* β-Si3N4(0001) with 6.0 NH2 and 6.0 NH per nm², N atom (in a molecule with no bond to the surface; bonded to 2 C and Ta; N-C 1.45 to 1.46 Å, N-Ta 1.98 Å) of intact adsorbed Ta(NMe2)5, coverage 0.67 per nm²: PBEsol ΔSCF on r2SCAN+rVV10 geometries (remark: its lab check passed, but had no case like this) N 1s binding energy (referenced to the vacuum level of the adsorbate-free surface, calibrated to one measured line) 402.46 eV, N 1s binding energy shift relative to the substrate peak 1.91 eV